DFT results

Crystal, Symmetry, Functional, Result
Pb₃Si₄Ge, Pm, PBEsol, density of electronic states g(E) within roughly 0.4 eV on either side of the Fermi level 0.262 states/eV per atom; shear modulus (VRH average) 19.40 GPa; Young's modulus E in the Hill approximation 51.79 GPa; maximum zone-centre vibrational frequency of the computational cell 439.3 cm⁻¹; enthalpy of mixing ΔH_mix from the Pmm2 end members Pb₃Ge₅ and Pb₃Si₅ 11.05 meV/atom; Poisson's ratio (Voigt–Reuss–Hill average) 0.335
AuAgSb, P4/nmm, optB88-vdW, density of electronic states g(E) within roughly 0.4 eV on either side of the Fermi level 0.327 states/eV per atom